DFT results

formula & symmetry & system & method & remark & surface energy [J/m²] \\
\hline
zinc-blende GaSb(110) surface & F-43m, #216 & 8.6 Å thick film & DFT-PBE & doubtful: it includes the strain energy of another functional's geometry & 0.47 \\
orthorhombic CrB(001) surface & - & 4.4 Å thick film & MACE-MPA-0 (machine-learned potential) & - & 3.71 \\
cubic YHg(110) surface & Pm-3m, #221 & 15.6 Å thick film & PET-MAD-S 1.6 (machine-learned potential) & - & 1.06 \\
B11 ZrAg & P4/nmm & (001) surface, 6.5 Å film & DFT-PBEsol & - & 2.62 \\
monoclinic ordered Sr₀.₂₅Ca₀.₇₅O(010) surface & C2/m, #12 & 5.2 Å thick film & MACE-MPA-0+D3(BJ) (machine-learned potential) & - & 1.75 \\
Al2Cu & Immm & (001) surface, 8.3 Å film & r2SCAN+D3(BJ) & doubtful: it includes the strain energy of another functional's geometry & 1.28 \\
BaSrF4 & R-3m & (11-20) surface, 8.6 Å film & DFT (LDA) & - & 0.67 \\
cubic CdSe(110) surface & F-43m, #216 & 8.6 Å thick film & DFT-PBEsol & - & 0.34 \\